| compound | space group | case | theory | remark | thermoelectric power at 600 K and a carrier density of 1e+18 cm⁻³ [uV/K] | thermoelectric power at 600 K and a carrier density of 1e+19 cm⁻³ [uV/K] | thermoelectric power at 600 K and a carrier density of 1e+20 cm⁻³ [uV/K] | thermoelectric power at 600 K and a carrier density of 1e+21 cm⁻³ [uV/K] |
|---|---|---|---|---|---|---|---|---|
| delafossite cuprous aluminate | R-3m | electrons | r²SCAN with spin–orbit coupling | - | -571 | -374 | -188 | -74 |
| orthorhombic silicon diarsenide | - | electrons | HSE06 with spin–orbit coupling | - | -596 | -401 | -225 | -104 |
| Ba2MgF6 | I4/mmm | holes | HSE06 with spin–orbit coupling | The holes are so heavy that they may hop rather than move in bands, which the calculation assumes | 860 | 661 | 463 | 264 |
| ScGaO3 | P63/mmc | holes | r²SCAN with spin–orbit coupling | - | 712 | 515 | 323 | 171 |